{"compound": "CaCo2CP", "space_group": "No. 63", "method": "r2SCAN", "formation energy from the elements [eV per atom]": -0.43}